DFT results

Ta8Ru (No. 148) by r²SCAN+rVV10 → calculated density 16.52 g/cm^3, ΔE vs. competing phases 18 meV per atom, cohesive energy of the solid 8.29 eV atom⁻¹, electronic density of states at the Fermi level N(E_F) 0.95 per eV per atom
In6Se7 (No. 11) by PBEsol → calculated density 6.28 g/cm^3, ΔE vs. competing phases 13 meV per atom, electronic density of states at the Fermi level N(E_F) 0.02 per eV per atom